Calculations on a Pca2_1 Hf0.5Zr0.5O2 (001) slab in vacuum (6 cation layers) (polar c axis, alternating Hf/Zr layers, bare surfaces named for the polarization before relaxation) with r2SCAN+rVV10 (remark: not checked against measurements; the film left that phase as it relaxed, and what it became depends on the search) yield an average bond length d_avg of O coordinated to 4 metal atoms at the surface with positive polarization charge of 2.24 angstrom and a mean QTAIM charge of O with 4 nearest-neighbour cations at the polarisation's positive face of -1.37 e.